First-principles data

Calculations on the band of the C-H stretch of CH3 bonded to N (the lower in wavenumber of 2 such; one mode per cell) at the reacting site after the step SiMe3(NMe2) → SiMe3* + NMe2* on Al(111) (clean) (1.1 nm² cell) with PBEsol (remark: such values missed their lab check in r2SCAN+rVV10; the product may have lower forms) yield a harmonic wavenumber of 2846 cm-1.
With r2SCAN, we obtain for the complex formed by Zn replacing In and Si replacing In in bixbyite indium oxide (space group Ia3̄) (charge 0, C1 symmetry, further mode above the host's phonon bands: the 2nd highest of 2, largest on an O with 3 In as neighbours) (remark: the structure may be metastable in r2SCAN) a harmonic wavenumber of 673 cm-1.
With r2SCAN+rVV10, we obtain for the band of the Si-O stretch of O bonded to Hf and Si (mixed with the symmetric N-C stretch of CH3 bonded to N; Hf-O stretch of O bonded to Hf and Si; one mode per cell) at the reacting site after the step O-H* + Hf(NMe2)4 → O-Hf(NMe2)3* + HNMe2 on Si₀.₅Ge₀.₅(100) with OH at each dimer's Si site and H at its Ge site, arranged on alternate sides of the dimer row (1.2 nm² cell) (remark: one random arrangement of the alloy; the product may have lower forms) a harmonic wavenumber of 1015 cm-1 and a harmonic wavenumber with D in place of H of 1000 cm-1.
With PBEsol, we obtain for the band of the Si-N stretch of NH2 bonded to Si (mixed with the motion of the slab's own bonds; the lower in wavenumber of 2 such; one mode per cell) at the reacting site after the step Ru(dmbd)(CO)3 → Ru(dmbd)(CO)2* + CO (dmbd = 2,3-dimethylbutadiene) on (0001)-oriented β-Si₃N₄ with 6.0 NH₂ and 6.0 NH surface species per nm² (1.5 nm² cell) (remark: such values missed their lab check in r2SCAN+rVV10; the product may have lower forms) a harmonic wavenumber of 786 cm-1.
With rev-vdW-DF2, we obtain for the band of the Mo-O stretch of O bonded to Mo and two W (mixed with the symmetric W-O stretch of O bonded to Mo and two W; one mode per cell) at the reacting site before the step MoO2Cl* → MoO2* + Cl* (earlier: MoO2Cl2 dissociates at its bond to Cl) on W(110) (clean) (1.1 nm² cell) (remark: such values missed their lab check in r2SCAN+rVV10; other bonds also changed, which the equation doesn't show) a harmonic wavenumber of 526 cm-1.
With PBEsol, we obtain for the band of the umbrella of CH3 bonded to Hf (one mode per cell) at the reacting site after the step O-H* + HfCp2Me2 → O-Hf(C5H5)2Me* + CH4 on α-cristobalite SiO2(101) with 4.9 single silanols per nm² (1.6 nm² cell) (remark: such values missed their lab check in r2SCAN+rVV10; the product may have lower forms) a harmonic wavenumber of 1091 cm-1.
Calculations on the band of the torsion of CH3 bonded to C (mixed with the skeletal bend at N bonded to two C and Hf; 2 modes per cell) at the reacting site after the step Si-H* + Hf(NEt2)4 → Si-Hf(NEt2)3* + HNEt2 on Si(100)-(2×1), with one H on each dimer atom (1.2 nm² cell) with r2SCAN+rVV10 (remark: the product may have lower forms; less sure, as it couples to atoms that were held) yield a harmonic wavenumber (intensity-weighted mean) of 314 cm-1 and a harmonic wavenumber with D in place of H of 266 cm-1.
With r2SCAN+rVV10, we obtain for a gain peak (mostly the O-H stretch of hydrogen-bonded OH bonded to two Al; the lower in wavenumber of 2 such) in the infrared difference spectrum (after less before, reacting groups only, field normal to the surface, 20 cm-1 line width) of the step O-SiMe3* + ZnEt2 → O-ZnEt* + SiMe3Et (earlier: SiMe3(NMe2) binds at O-H and loses NMe2 as HNMe2) on hydroxylated α-Al2O3(0001), with 15.3 bridging OH per nm² (1.4 nm² cell) (remark: such values missed their lab check in r2SCAN+rVV10; the product may have lower forms) a harmonic wavenumber of 3497 cm-1.
With r2SCAN+rVV10, we obtain for the band of the symmetric Sn-F stretch of F bonded to two Sn (6 modes per cell) on fluorinated rutile SnO2(110), with 4.7 terminal F and 4.7 bridging F per nm² (1.3 nm² cell) (remark: such values missed their lab check in r2SCAN+rVV10) a harmonic wavenumber (intensity-weighted mean) of 458 cm-1.
With HSE06 at r2SCAN's lattice, we obtain for the complex formed by Sr replacing La and N replacing O in hexagonal lanthanum oxide (space group P3̄m1) (charge +3, at a 4-fold site of O, C1 but nearly Cs symmetry, local vibrational mode: the highest of 3) (remark: its lab check passed, but had no case like this) a harmonic wavenumber of 1154 cm-1.
Calculations on the band of the umbrella of CH3 bonded to N (one mode per cell) at the reacting site after the step NMe2* → MeN=CH2* + H* (earlier: NMe2 is adsorbed alone) on Ru(0001) (clean) (1.0 nm² cell) with rev-vdW-DF2 (remark: such values missed their lab check in r2SCAN+rVV10; the product may have lower forms) yield a harmonic wavenumber of 1376 cm-1.
Calculations on the band of the umbrella of CH3 bonded to N (2 modes per cell) at the reacting site before the step NMe2* + H* → HNMe2 (earlier: HNMe2 dissociates at a bond to H) on Rh(111) (clean) (1.0 nm² cell) with r2SCAN+rVV10 (remark: such values missed their lab check in r2SCAN+rVV10) yield a harmonic wavenumber (intensity-weighted mean) of 1436 cm-1 and a harmonic wavenumber with D in place of H of 1058 cm-1.
With HSE06-D3(BJ), we obtain for the band of the O-Si stretch of Si bonded to three C and O (one mode per cell) at the reacting site after the step SiMe3(NMe2) → SiMe3* + NMe2* on bare MgO(100) (1.4 nm² cell) (remark: such values missed their lab check in r2SCAN+rVV10; the product may have lower forms) a harmonic wavenumber of 756 cm-1.
With r2SCAN+rVV10, we obtain for the band of the bend of IrH bonded to 9 Ir (the higher in wavenumber of 2 such; one mode per cell) at the reacting site after the step Pt(MeCp)Me3 → C9H15Pt* + H* (Pt(MeCp)Me3 dissociates at a C-H bond of the ring's methyl) on p(2×2)-O on Ir(111) at a quarter monolayer in fcc hollows (1.0 nm² cell) (remark: such values missed their lab check in r2SCAN+rVV10; the product may have lower forms) a harmonic wavenumber of 539 cm-1 and a harmonic wavenumber with D in place of H of 382 cm-1.
Calculations on the band of the rock of CH3 bonded to Si (mixed with the antisymmetric Si-C stretch of CH3 bonded to Si; the 3rd highest in wavenumber of 3 such; 2 modes per cell) at the reacting site after the step SiMe3(NMe2) → SiMe3* + NMe2* on Ge(100)-p(2×2) (clean, buckled dimers) (1.3 nm² cell) with rev-vdW-DF2 (remark: the product may have lower forms) yield a harmonic wavenumber (intensity-weighted mean) of 672 cm-1.
With r2SCAN+rVV10, we obtain for the band of the wag of CH2 bonded to two Mo and O (one mode per cell) at the reacting site after the step OMe* → H2C=O* + H* (earlier: OMe is adsorbed alone) on Mo(110) (clean) (1.1 nm² cell) (remark: such values missed their lab check in r2SCAN+rVV10; the product may have lower forms) a harmonic wavenumber of 1179 cm-1 and a harmonic wavenumber with D in place of H of 911 cm-1.
Calculations on a gain peak (mostly the O-H stretch of OH bonded to Ga and Si) in the infrared difference spectrum (after less before, reacting groups only, field normal to the surface, 20 cm-1 line width) of the step O-SiH2(NHtBu)* + H2O → O-SiH2(OH)* + tBuNH2 (earlier: SiH2(NHtBu)2 binds at O-H and loses NHtBu as tBuNH2) on amorphous InGaZnO4 with 6.9 OH per nm² (1.2 nm² cell) with r2SCAN+rVV10 (remark: such values missed their lab check in r2SCAN+rVV10; one small patch, and a learned potential made the glass; the product may have lower forms) yield a harmonic wavenumber of 3686 cm-1.
With HSE06 at r2SCAN's lattice, we obtain for Be replacing Ga in CuAu-I ordered In₀.₅Ga₀.₅As (In and Ga in alternate (001) planes (the real alloy is mostly random), charge -1, D2d symmetry, local vibrational mode: the highest of 2, 2-fold degenerate) a harmonic wavenumber (64-site cell, one k-point) of 446 cm-1.
Calculations on the complex formed by the H interstitial and a F self-interstitial in calcium fluoride (space group Fm3̄m) (charge 0, C3v symmetry, local vibrational mode: the highest of 4, mainly a stretch of F-H) with PBEsol at r2SCAN's lattice (remark: rough, as the stretch pulls hard on its neighbours) yield a harmonic wavenumber of 2420 cm-1.
With r2SCAN+rVV10, we obtain for the band of the Mo-O stretch of OH bonded to Hf and Mo (one mode per cell) at the reacting site after the step O-MoF5* + H2O → O-MoF4(OH)* + HF (earlier: MoF6 binds at O-H and loses F as HF) on hydroxylated m-HfO₂(1̄11) with 2.3 terminal and 2.3 bridging OH groups per nm² (1.3 nm² cell) (remark: such values missed their lab check in r2SCAN+rVV10; other bonds also changed, which the equation doesn't show; the product may have lower forms) a harmonic wavenumber of 502 cm-1.
With r2SCAN, we obtain for the complex formed by P on the In site and Be replacing In in indium phosphide (charge +1, Cs symmetry, local vibrational mode: the 13th highest of 14 found about its light atoms, in a phonon gap) (remark: its lab check passed, but had no case like this; further local modes may be missing; the cell may be too small) a harmonic wavenumber of 190 cm-1.
With HSE06 at r2SCAN's lattice, we obtain for the complex formed by P replacing C and Mg replacing Si in 4H-silicon carbide (space group P6₃mc) (4H polytype, charge 0, Cs but nearly C3v symmetry, local vibrational mode: the highest of 4, mostly of atoms other than the defect's Mg) (remark: may lie within the host's longitudinal optical band) a harmonic wavenumber of 978 cm-1.
Calculations on O on N's site next to Si on Al's site in wurtzite AlN (space group P63mc) (charge 0, Cs symmetry, local vibrational mode: the highest of 2, mostly of atoms other than the defect's O and Si, in a phonon gap) with r2SCAN (remark: its lab check passed, but had no case like this) yield a harmonic wavenumber of 600 cm-1 and a harmonic wavenumber (³⁰Si in place of ²⁸Si at the defect's Si) of 598 cm-1.
With PBEsol at r2SCAN's lattice, we obtain for Si on Zr's site next to interstitial O in monoclinic ZrO2 (space group P21/c) (charge -2, at a 3-fold site of O, C1 symmetry, local vibrational mode: the 3rd highest of 3) (remark: its lab check passed, but had no case like this; may lie within the host's longitudinal optical band) a harmonic wavenumber (72-site cell, one k-point) of 825 cm-1.
Calculations on the complex formed by Si replacing Ga and Mg replacing Ga in gallium nitride (charge 0, C1 symmetry, local vibrational mode: the 9th highest of 9, in a phonon gap) with r2SCAN (remark: its lab check passed, but had no case like this) yield a harmonic wavenumber of 396 cm-1, a harmonic wavenumber (³⁰Si in place of ²⁸Si at the defect's Si) of 390 cm-1 and a harmonic wavenumber (¹⁵N in place of ¹⁴N at an N 1.79 Å from the defect's Si) of 394 cm-1.
With r2SCAN, we obtain for the complex formed by the H interstitial and an As-site vacancy in aluminum arsenide (charge -1, Cs symmetry, local vibrational mode: the 4th highest of 5, mostly of atoms other than the defect's H, in a phonon gap) (remark: its lab check passed, but had no case like this) a harmonic wavenumber of 289 cm-1 and a harmonic wavenumber (D in place of the defect's H) of 283 cm-1.
With PBEsol, we obtain for the band of the wag of AsH2 bonded to Si (one mode per cell) at the reacting site after the step AsH3(g) → AsH2* + H* (at the two atoms of one dimer (bare Si and bare Si)) on clean Si₀.₇₅Ge₀.₂₅(001) (2 × 1) (2.4 nm² cell) (remark: the product may have lower forms) a harmonic wavenumber of 562 cm-1.
With r2SCAN, we obtain for N on O's site next to a vacancy of Y in cubic Y2O3 (space group Ia-3) (charge +1, C1 symmetry, local vibrational mode: the 2nd highest of 3 found about its light atoms, an asymmetric O-N-O stretch) (remark: its lab check passed, but had no case like this; the defect has a further local mode, which wasn't calculated) a harmonic wavenumber of 848 cm-1 and a harmonic wavenumber (¹⁵N in place of ¹⁴N at the defect's N) of 832 cm-1.
With r2SCAN, we obtain for the complex formed by Zn replacing Ga and Si replacing Ga in beta-gallium oxide (charge 0, at a 4-fold site of Ga, C1 symmetry, local vibrational mode: the 2nd highest of 4, mainly a stretch of O-Si) (remark: its lab check passed, but had no case like this) a harmonic wavenumber of 874 cm-1, a harmonic wavenumber (³⁰Si in place of ²⁸Si at the defect's Si) of 864 cm-1 and a harmonic wavenumber (¹⁸O in place of ¹⁶O at an O 1.65 Å from the defect's Si) of 859 cm-1.